## Ba2 Cu1 F2 O2 (space group #139), neutral oxygen vacancy defect (Vac_O), 35 atoms per supercell, pure elements as reference
SevenNet-0 (machine-learned potential) results
formation energy: 1.91 eV

## Ga2 Ge1 Rh2(10-10) (space group #164), thickness t = 10.7 Å
PBEsol results
surface energy: 1.64 J/m²

## Ca1 La2 Pd2 (space group #127)
PBEsol results
formation energy: -0.62 eV per atom

## Ge1 S2 (space group #122), iridium-for-germanium substitution (Ir_Ge), 1 of 10 replaced
r2SCAN results
lattice constant a: 5.723 Å
lattice constant c: 8.896 Å
mean distance from the doped site to its 4 nearest neighbours: 2.232 Å
change in volume per atom: 0.195 %

## Ga2 Hg3 I3 In1 Te3 (space group #157)
rVV10 results
formation energy: -0.39 eV per atom

## C3 Ca3 Se1 (space group #187)
r²SCAN+D3(BJ)-ATM results
mean electron effective mass: 1.19 electron masses

## Cl6 Li1 Pb1 Rb1 (space group #149), neutral krypton interstitial (Kr_i), 27 atoms/cell
r2SCAN results
largest shift of a host atom: 0.477 Å

## YRhZn3Cd (space group R3m)
PBEsol results
remark: doubtful: the gap is so narrow that the bands may be inverted
hole mass (harmonic mean over directions): 0.131 m_e

## Al1 Mo1 W2 (space group #40), niobium-for-molybdenum substitution (Nb_Mo), 1 of 8 replaced
BEEF-vdW results
remark: doubtful: it includes the strain energy of another functional's geometry
substitution energy: -0.08 eV

## PdNb2S6 (space group C2/m)
r²SCAN+D3(BJ) results
lattice constant a: 11.80 Å
lattice constant b: 3.276 Å
lattice constant c: 9.938 Å
density: 4.642 g/cm³
mean distance to the nearest neighbour: 2.399 Å
β of the conventional cell: 115.5 °

## Br1 H1 I1 Y1 (space group #187), neutral iodine vacancy defect (Vac_I), 32 atoms/cell
vdW-DF2 results
net spin moment of the cell: 1 μB
largest spin moment on one atom: 0.149 μB

## C1 Cr2 N3 W2 (space group #187), neutral carbon interstitial (C_i), 32 atoms/cell
PBEsol+DMFT results
largest lasting moment of a d shell in the paramagnet: 0.429 μB
largest instantaneous moment of a d shell: 1.996 μB

## AlB2-type HfB2, niobium-for-hafnium substitution (Nb_Hf), 1 of 8 replaced
PBEsol results
density of states within about 0.4 eV of the Fermi level: 0.140 states/eV per atom

## Al5 As2 Ga2 Sb5 (space group #160), neutral aluminum on the antimony site (Al_Sb) (site 2 of 5), 42 atoms/cell
r2SCAN results
mean outward shift of the defect site's first shell of neighbours: -0.066 Å
largest shift of a host atom: 0.104 Å

## Al4 Ba1 Mg8 (space group #139), neutral magnesium vacancy defect (Vac_Mg) (10-fold site), 52 atoms per supercell, pure elements as reference
r²SCAN+D3(BJ)+SOC results
remark: doubtful: it includes the strain energy of another functional's geometry
formation energy: 1.07 eV

## Al1 Ga2 Te3 (space group #12)
HSE06+D3 results
volume: 31.2 Å³ per atom

## Hg1 Mg2 Se5 Zn2 (space group #160)
r²SCAN+SOC results
remark: doubtful: it includes the strain energy of another functional's geometry
formation energy: -0.96 eV per atom

## Br2 Sr2 Te1 (space group #166), sheet, 2 layers thick
HSE06+D3 results
ionization potential: 6.41 eV

## Cd4HgSeTe4 (space group I-4)
PBEsol results
bulk modulus: 44 GPa

## Ga4AlN2P3 (space group R3m), Si substituting for Ga (site 3 of 4), 1 in 12
HSE06 results
substitution energy: 0.65 eV

## arsenopyrite-type RhP2(100) (space group #14), thickness t = 10.6 Å
rev-vdW-DF2 results
ionization potential: 5.46 eV

## trigonal Se (space group #152), substitutional aluminum dopant (Al_Se), 11.1% Al doping
HSE06+D3(BJ) results
theoretical gap between filled and empty levels: 0.000 eV

## C1 Hf2 Sb1 (space group #166)
PET-MAD-S 1.6 (machine-learned potential) results
shear modulus (Hill average): 73.10 GPa
Young's modulus (Hill average): 185.3 GPa
elastic constant C11: 214.3 GPa
elastic constant C12: 67.38 GPa
elastic constant C13: 107.0 GPa
elastic constant C33: 209.3 GPa

## Ag9 Cu1(101) (space group #83), thickness t = 6.8 Å
PBEsol results
surface energy: 1.25 J/m²

## N2 Ti1 W1(11-20) (space group #156), thickness t = 6.1 Å
r2SCAN results
mean distance to the nearest neighbour: 1.932 Å
distance between the film's outermost nuclei: 5.180 Å
shortest distance between two atoms: 1.867 Å

## Hf1 Mg1 Sc1, (100) film, about 8 Å thick, with silver in place of the outermost magnesium
HSE06 results
theoretical band gap: 0.00 eV

## Cl1 F2 Ge1 K1(010) (space group #11), thickness t = 8.8 Å
HSE06 results
theoretical smallest direct gap: 4.788 eV

## As2 Hf1 Mn4 (space group #136)
r2SCAN results
remark: doubtful: it includes the strain energy of another functional's geometry
formation energy: -0.18 eV per atom

## B1 S5 Y6 (space group #12), neutral sulfur interstitial (S_i), 36 atoms/cell
r²SCAN+SOC results
density of states within about 0.4 eV of the Fermi level: 0.319 states/eV per atom

## NbNiGe (space group Pnma), (100) surface, 12.5 Å film
HSE06 results
theoretical band gap: 0.00 eV

## Cl1 Cs1 F2 (space group #58)
r²SCAN+D3(BJ)-ATM results
remark: doubtful: it relaxed to a cell whose proportions differ from the given one's by over 8%
mean electron effective mass: 3.40 electron masses

## As1 Cu1 In2 Te2 (space group #119)
HSE06 results
mean electron effective mass: 0.05 electron masses